| formula | symmetry | case | method | result |
|---|---|---|---|---|
| tetragonal LaMn2Si2(101) slab | I4/mmm, tetragonal | 7.4 Å film | BLYP | N(E) within ~0.2 eV of EF 0.898 states/eV per atom; spin polarization ratio near the Fermi energy -7.84 %; maximum site-projected spin moment 2.522 Bohr magnetons |
| Au | Fm-3m | (001) surface, 8.3 Å film | PBE | N(E) within ~0.2 eV of EF 0.315 states/eV per atom |
| orthorhombic TiMo(100) slab | Cmmm, orthorhombic | 11.1 Å film | LDA (VWN) | N(E) within ~0.2 eV of EF 1.370 states/eV per atom |
| cubic ZnSb2(001) slab | Pa-3, cubic | 16.4 Å film | PBE+rVV10L | N(E) within ~0.2 eV of EF 0.412 states/eV per atom |